r2SCAN+rVV10 gives orthorhombic Zn₂AsI in Pna2₁ a formation enthalpy of -0.38 eV atom⁻¹.

r²SCAN predicts that trigonal Ca₂MnAl₂GeSi₂ in P3m1 has a mass per unit volume of 3.03 g/cm^3, an energy relative to competing phases of 138 meV atom⁻¹, a cohesive energy of the solid of 3.82 eV atom⁻¹ and a density of states at the Fermi energy of 0.14 per eV per atom.

HSE predicts that cubic La₃Lu₂Al₃O₁₂ in Ia3̄d has a computed bandgap of 5.04 eV.

r²SCAN gives CaAg5Al7 in Imm2 a mean atomic volume of 17.7 Å³ per atom.

r2SCAN, against HSE06's band edges predicts that an oxygen vacancy in triclinic Y₂Zr₅O₁₃ in P1̄ has a depth of the V_O donor level below the conduction band edge of 1.14 eV and a trap depth of the deepest defect level, relative to the nearest band edge of 1.14 eV.

r²SCAN predicts that hexagonal Rb₃Ta₃W₁₃S₃₂ in P6̄ has a shear elastic modulus of 21 GPa and an E of 53 GPa.

r²SCAN gives orthorhombic KCuZrTeSe₂ in Cmcm a mean atomic volume of 27.1 Å³ per atom.

r²SCAN gives tetragonal LaCuSb₂(112) in P4/nmm a surface formation energy of 0.80 J m-2.

r²SCAN gives Mn3Ir3Pd2 in P4mm a mass per unit volume of 14.01 g/cm^3, a cohesive energy of the solid of 5.27 eV atom⁻¹ and a density of states at the Fermi energy of 0.626 per eV per atom.

r2SCAN+rVV10 predicts that tetragonal Ba₂Ir₉Al₉ in P4/nmm has a mass per unit volume of 10.65 g/cm^3, an energy relative to competing phases of 21 meV atom⁻¹, a cohesive energy of the solid of 6.22 eV atom⁻¹ and a density of states at the Fermi energy of 0.22 per eV per atom.

r²SCAN predicts that tetragonal Ag₈PbMg₁₆ZnGa₆S₃₂(201) in P4̄2m has a surface formation energy of 0.62 J m-2.

r2SCAN+U predicts that monoclinic GeV₂MoO₁₀ in P2₁ has a formation enthalpy of -2.08 eV atom⁻¹.

r2SCAN+rVV10 gives monoclinic In₆Se₇ in P2₁/m a mass per unit volume of 6.16 g/cm^3, an energy relative to competing phases of 16 meV atom⁻¹ and a cohesive energy of the solid of 3.32 eV atom⁻¹.

r2SCAN+rVV10 gives monoclinic BiNb₂S₄ in C2/m a mean atomic volume of 21.9 Å³ per atom.

r²SCAN gives Zr2ON2 in Fddd (no spin) a formation enthalpy of -2.23 eV atom⁻¹.

r²SCAN gives tetragonal CaNi₃Zn₈ in I4₁/amd a mass per unit volume of 7.12 g/cm^3, an energy relative to competing phases of 51 meV atom⁻¹, a cohesive energy of the solid of 2.55 eV atom⁻¹ and a density of states at the Fermi energy of 0.48 per eV per atom.

HSE gives tetragonal BaO₂ a computed bandgap of 3.82 eV.

r²SCAN predicts that orthorhombic Cr₃C₂ in Fddd has a mass per unit volume of 6.10 g/cm^3, an energy relative to competing phases of 69 meV atom⁻¹, a cohesive energy of the solid of 5.07 eV atom⁻¹ and a density of states at the Fermi energy of 0.45 per eV per atom. Measurements on Cr3C2 (Pnma) find a density of 6.7 g/cm³ (298 K) and a cohesive energy of 5.59 eV per atom (from measured formation heat and elemental cohesive energies).

r²SCAN gives tetragonal K₂GaAlSe₄(110) in I4̄2m (remark: may be polar) a surface formation energy of 1.00 J m-2.

r²SCAN gives cubic Ba₈ZnB₆N₁₂(111) in Fd3̄m a surface formation energy of 0.71 J m-2.

r²SCAN gives tetragonal HfGeBi in P4/nmm a computed bandgap of 0.00 eV.

r²SCAN predicts that orthorhombic UOs₂SiC in Cmcm has a total magnetic moment per atom of 0.00 Bohr magnetons per atom.

HSE predicts that MgZnAl2GeTe3 in Pmm2 has a valence-band N_v*K* at the HSE06 level of 1.0, a smallest principal hole effective mass (HSE06) of 0.63 mₑ, a maximum effective mass of holes over all directions with the HSE06 hybrid functional of 1.41 mₑ, a min[E_VB1(k) − E_VB2(k)] for the top two valence bands near the VBM (HSE06) of 0.06 eV, an assured hole Fermi surface complexity factor (HSE06) of 1.0 and an assured m*_DOS,h (HSE06) of 0.75 mₑ.

the study of adsorption in HSE06+D4 (starting from r2SCAN's structures) predicts that the (10-10) surface of TiP in P63/mmc has an adsorption energy of hydrogen from HSE06 with the D4 dispersion correction of -0.57 eV, an energy of adsorption of CO from the D4-corrected HSE06 hybrid functional of -1.18 eV and a HSE06-D4 adsorption energy of H relative to that of CO of 0.61 eV.

r²SCAN predicts that orthorhombic CuMgSbO₄ in Imma has a total magnetic moment per atom of 0.00 Bohr magnetons per atom.

r²SCAN predicts that Heusler Co₂VGa has a spin polarization P of the electric current (P < 0 for minority spin) of 100 %, a smallest principal plasma frequency of 2.81 eV, a free-carrier plasma frequency along the direction where it is highest of 2.81 eV, a resistivity–mean free path product of 22.6 10⁻¹⁶ Ω m², a ρλ along the best axis of 22.6 10⁻¹⁶ Ω m² and a highest ρλ among the transport axes of 22.6 10⁻¹⁶ Ω m².

RPA, on RPBE's structures gives hexagonal Pt₂SnGe₂(0001) in P6₃/mmc (sites: 2) an E_ads^RPA(CO) of 0.15 eV.

r²SCAN gives Fe3Si in I4/mmm a mass per unit volume of 7.03 g/cm^3, an energy relative to competing phases of 6 meV atom⁻¹, a cohesive energy of the solid of 4.86 eV atom⁻¹ and a density of states at the Fermi energy of 0.41 per eV per atom. Experiment gives Fe3Si (Fm-3m) a density of 7.191 g/cm³ (single crystal, 293 K).

r2SCAN+rVV10 gives trigonal CsTh₂AsP₂ in P3̄m1 (elements: metals) a ΔE for the lowest-energy site swap of two unlike atoms of 4.66 eV.

r²SCAN gives the hydrogen interstitial in orthorhombic W₄BeB₄ in Cmcm a H binding energy (one added atom) of -1.65 eV, a volume change on inserting one H atom of 2.9 Å³ and a net cell magnetic moment change ΔM for one added H atom of 0.00 μ_B.

r²SCAN predicts that tetragonal Pt₈Be in I4/mmm has a shear elastic modulus of 78 GPa and an E of 212 GPa.

r²SCAN gives Au4Ge3P5 in Pc a mass per unit volume of 8.14 g/cm^3, a cohesive energy of the solid of 3.66 eV atom⁻¹ and a density of states at the Fermi energy of 0.141 per eV per atom.